Computed values

Nb3B2(110) (P4/mbm)/Y2SiO5(20-1) (C2/c) contact by r²SCAN+rVV10 with HSE06 band edges (remark: this method failed a lab check: a barrier's change between two metals on one substrate) → electron Schottky barrier 1.75 eV, hole Schottky barrier 4.81 eV
La2TiO5(001) (Pnma) grown on CuInS2(110) (I-42d) by r²SCAN+rVV10 → work of separation (WoS) 1.15 J/m², shortest nearest-neighbour distance across the interface 2.03 Å, interfacial dipole shift -2.07 eV
Ta(110) on top of Sr-terminated SrHfO3(101) (orthorhombic perovskite type) by r²SCAN+rVV10 with HSE06 band edges → electron Schottky barrier 1.24 eV
I4/mcm KN3(112) on Cmc21 Bi2GeO5(110) by r²SCAN+rVV10 with HSE06 band edges → band offset VBM(film) − VBM(substrate) 0.447 eV, band offset CBM(film) − CBM(substrate) 2.44 eV
P63/mmc Mo2GaC(10-10) on F-43m ZrCoBi(110) by r²SCAN+rVV10 with HSE06 band edges (remark: this method failed a lab check: a barrier's change between two metals on one substrate) → electron Schottky barrier 0.604 eV, hole Schottky barrier 0.691 eV
P-1 Bi4O7(100) on R3m GeTe(11-20) by r²SCAN+rVV10 with HSE06 band edges → band offset VBM(film) − VBM(substrate) -0.857 eV, band offset CBM(film) − CBM(substrate) 0.528 eV
Ni(110) (Fm-3m) grown on CsCl(110) (Pm-3m), coincidence cell 2 by r²SCAN+rVV10 (remark: this method failed a lab check: work of separation) → work of separation (WoS) 0.621 J/m²
K3OI(100) (Pm-3m) grown on BaCO3(101) (Pnma) by r²SCAN+rVV10 → work of separation (WoS) 1.10 J/m², shortest nearest-neighbour distance across the interface 2.38 Å, interfacial dipole shift -0.665 eV
BaTe2O6 (Cmcm, orthorhombic) by r2SCAN → atomic volume 14.7 Å³ per atom
W2B(101) (I4/mcm) grown on NaI(100) (Fm-3m), coincidence cell 2 by r²SCAN+rVV10 (remark: this method failed a lab check: work of separation) → work of separation (WoS) 0.807 J/m²
Fe3Al(110) (Fm-3m) grown on TaAs(001) (I41md) by r²SCAN+rVV10 → shortest nearest-neighbour distance across the interface 2.46 Å, work function of the film minus that of the substrate 0.503 eV
Pd(111) (Fm-3m) grown on W5Si3(101) (I4/mcm) by r²SCAN+rVV10 → work of separation (WoS) 4.72 J/m², shortest nearest-neighbour distance across the interface 2.38 Å, work function of the film minus that of the substrate 0.572 eV
PbRe2O6 (R-3m) by r2SCAN (remark: the magnetic order is undecided) → maximum local magnetic moment 0.44 μ_B, magnetic polarization J 0.00 T, magnitude of the spin polarisation P at the Fermi energy 0.00 %, lowest energy among non-FM spin configurations, referenced to FM -5 meV per magnetic atom
NiGe(011) (Pnma) grown on Ag3PS4(110) (Pmn21) by r²SCAN+rVV10 → shortest nearest-neighbour distance across the interface 2.33 Å, interfacial dipole shift -0.112 eV
AuSn(0001) (P63/mmc)/AgCuS(001) (Cmcm) contact by r²SCAN+rVV10 with HSE06 band edges (remark: this method failed a lab check: a barrier's change between two metals on one substrate) → electron Schottky barrier 0.855 eV, hole Schottky barrier 0.273 eV
LaMg(100) (Pm-3m)/ZnIn2Te4(100) (I-4) contact by r²SCAN+rVV10 with HSE06 band edges (remark: this method failed a lab check: a barrier's change between two metals on one substrate) → electron Schottky barrier 0.791 eV, hole Schottky barrier 0.655 eV